DFT results

* hexagonal Pd5Sr in P6/mmm, Fuchs–Sondheimer p = 0, no grain-boundary scattering, averaged over orientations: r2SCAN + SOC + a Boltzmann size-effect model (remark: not checked against measurements; its bulk resistivity comes from a calculation that missed its lab check) line resistivity at 295 K (5 nm CD, aspect ratio 1) 45.6 μΩ·cm, line resistivity at 295 K (10 nm CD, aspect ratio 1) 33.6 μΩ·cm, line resistivity at 295 K (20 nm CD, aspect ratio 1) 27.5 μΩ·cm, line resistivity at 295 K (50 nm CD, aspect ratio 1) 24.0 μΩ·cm
* orthorhombic Pd2Ta in Immm, monocrystalline with (011) top facet, current flow along [100], zero surface specularity: r2SCAN + a Boltzmann size-effect model (remark: not checked against measurements; its bulk resistivity comes from a calculation that missed its lab check) line resistivity at 295 K (5 nm CD, aspect ratio 1) 27.2 μΩ·cm, line resistivity at 295 K (10 nm CD, aspect ratio 1) 20.1 μΩ·cm, line resistivity at 295 K (20 nm CD, aspect ratio 1) 16.4 μΩ·cm
* cubic AlTiAu2 in Fm-3m, monocrystalline with (001) top facet, current flow along [110], zero surface specularity: RPBE + a Boltzmann size-effect model (remark: not checked against measurements; its bulk resistivity comes from a calculation that missed its lab check; the lattice has imaginary phonons at 295 K in one or more functionals) line resistivity at 295 K (5 nm CD, aspect ratio 1) 77.4 μΩ·cm, line resistivity at 295 K (10 nm CD, aspect ratio 1) 63.4 μΩ·cm, line resistivity at 295 K (20 nm CD, aspect ratio 1) 57.1 μΩ·cm
* L12 ZrIr3 in Pm-3m, (110) top surface, current along [001], single crystal with fully diffuse surfaces: r2SCAN + a Boltzmann size-effect model (remark: not checked against measurements; its bulk resistivity comes from a calculation that missed its lab check) line resistivity at 295 K (5 nm CD, aspect ratio 1) 26.5 μΩ·cm, line resistivity at 295 K (10 nm CD, aspect ratio 1) 17.8 μΩ·cm, line resistivity at 295 K (20 nm CD, aspect ratio 1) 13.4 μΩ·cm
* tetragonal Pd5MgP in P4/mmm, (100)-oriented single crystal, current in the (100) plane at 90° to [010], completely diffuse boundary scattering at the surfaces: r2SCAN + a Boltzmann size-effect model (remark: not checked against measurements; its bulk resistivity comes from a calculation that missed its lab check) line resistivity at 295 K (5 nm CD, aspect ratio 1) 21.8 μΩ·cm, line resistivity at 295 K (10 nm CD, aspect ratio 1) 15.6 μΩ·cm, line resistivity at 295 K (20 nm CD, aspect ratio 1) 12.3 μΩ·cm
* fluorite-type PtAl2 in Fm-3m, averaged over orientations, single crystal with fully diffuse surfaces: PBEsol + a Boltzmann size-effect model (remark: not checked against measurements; its bulk resistivity comes from a calculation that missed its lab check) line resistivity at 295 K (5 nm CD, aspect ratio 1) 22.5 μΩ·cm, line resistivity at 295 K (10 nm CD, aspect ratio 1) 14.5 μΩ·cm, line resistivity at 295 K (20 nm CD, aspect ratio 1) 10.5 μΩ·cm, line resistivity at 295 K (50 nm CD, aspect ratio 1) 8.04 μΩ·cm